First-principles data

cubic GaAs in F-43m, N_As substitutional defect at a 90° Shockley partial with As core, Burgers vector 1/6⟨112⟩, line along ⟨110⟩, glide plane (111), core structure: glide set, with the double-period reconstruction, one defect per 16.0 Å of line by r2SCAN meta-GGA (remark: this method missed its lab check in Si) -> dislocation binding energy for a Fermi level 0.2 eV above the valence band maximum, positive if attractive 0.89 eV, dislocation binding energy for a Fermi level 0.82 eV above the valence band maximum, positive if attractive 1.56 eV
cubic BN in F-43m, B-site Ga at a perfect (undissociated) screw dislocation, Burgers vector 1/2⟨110⟩, line along ⟨110⟩, lowest core structure found, one defect per 10.2 Å of line by r2SCAN meta-GGA (remark: this method missed its lab check in Si) -> dislocation binding energy for a Fermi level 1.66 eV above the valence band maximum, positive if attractive 1.06 eV, dislocation binding energy for a Fermi level 3.68 eV above the valence band maximum, positive if attractive 1.06 eV